Computed values

With LDA, we obtain for a 2D sheet of orthorhombic palladium disulfide (2L) a conduction band minimum below the vacuum level of 4.80 eV.